Calculations on a B2 GaRh(110) slab with r²SCAN yield an E_vac − EF of 4.9 eV. Calculations on the (11-20) surface of SnMo6S8 (R-3) with r²SCAN yield an E_vac − EF of 5.3 eV. Calculations on the (100) surface of Rb3Cu8S6 (C2/m) with PBE yield an E_vac − EF of 3.3 eV. Calculations on a Hf2Se(0001) slab (P6_3/mmc) with r²SCAN+rVV10 yield an E_vac − EF of 5.0 eV. With PBE, we obtain for the (310) surface of W (Im-3m) an E_vac − EF of 4.1 eV. When it is measured, the work function is 4.5 eV ((310) face, cold field emitter). Calculations on a BrPb(105) slab (I4/mmm) with r²SCAN+rVV10 yield an E_vac − EF of 4.1 eV. Calculations on the (110) surface of K3Ir4Sn4 (I-43m) with r²SCAN+rVV10 yield an E_vac − EF of 2.6 eV. With r²SCAN, we obtain for a HgMg3Pd2(001) slab (P4/mmm) (different surface termination) an E_vac − EF of 4.0 eV. With r²SCAN, we obtain for the (110) surface of AcRhSi3 (I4mm) an E_vac − EF of 3.8 eV. With r²SCAN, we obtain for the (112) surface of ZrNbGe (Pnma) an E_vac − EF of 3.9 eV. With r²SCAN, we obtain for a CuGa2Rh(221) slab (Cmme) an E_vac − EF of 4.5 eV. Calculations on an OsSi3Th(100) slab (I4mm) with r²SCAN yield an E_vac − EF of 4.2 eV. With r²SCAN+rVV10, we obtain for the (010) surface of CaGa (Cmcm) an E_vac − EF of 2.8 eV. Calculations on an AcGeIn(101) slab (Imma) with r²SCAN yield an E_vac − EF of 2.5 eV. With r²SCAN, we obtain for the (100) surface of Ti5SiSb2 (I4/mcm) an E_vac − EF of 4.2 eV. With r²SCAN, we obtain for the (103) surface of ThCr2Si2-type BaPd2As2 (I4/mmm) an E_vac − EF of 3.4 eV. Calculations on a CsLiS4Zr2(0001) slab (R-3m) with PBE yield an E_vac − EF of 2.0 eV. With r²SCAN, we obtain for the (11-22) surface of AlB2-type NbB2 (P6/mmm) an E_vac − EF of 4.3 eV. Experimentally, NbB2 (P6/mmm) has a work function of 3.65 eV (thermionic emission). Calculations on a C2O3Sc5(001) slab (I4/mmm) with r²SCAN yield an E_vac − EF of 1.3 eV. With r²SCAN, we obtain for a Mg2N2Th(0001) slab (P-3m1) an E_vac − EF of 3.3 eV. Calculations on a DyRuSi(101) slab (Pnma) with r²SCAN yield an E_vac − EF of 3.0 eV. With PBE, we obtain for the (210) surface of BaAu (Fm-3m) an E_vac − EF of 2.5 eV. Calculations on the (010) surface of ErPt (Cmcm) with r²SCAN yield an E_vac − EF of 3.1 eV. With r²SCAN+rVV10, we obtain for a RuTh(110) slab (Pm-3m) an E_vac − EF of 3.3 eV. Calculations on a NiPRh(100) slab (P4/nmm) (NM calculation) with r²SCAN+rVV10 yield an E_vac − EF of 5.1 eV. With PBE, we obtain for a ScZr3(221) slab (Pm-3m) an E_vac − EF of 3.5 eV. With r²SCAN, we obtain for the (103) surface of LaPt2Sn2 (P4/nmm) an E_vac − EF of 4.0 eV. With r²SCAN, we obtain for a Ga3Hf3Nb2(0001) slab (P6_3/mcm) an E_vac − EF of 3.6 eV. With r²SCAN+rVV10, we obtain for a Ge2Ni(331) slab (Fm-3m) (NM calculation) an E_vac − EF of 4.7 eV. Calculations on a HgPt3Th(001) slab (I4/mmm) with r²SCAN+rVV10 yield an E_vac − EF of 4.5 eV. Calculations on a BiCe2N2(103) slab (I4/mmm) with r²SCAN+rVV10 yield an E_vac − EF of 3.3 eV. Calculations on a Be2Pt(110) slab (Fd-3m) with PBE yield an E_vac − EF of 4.7 eV.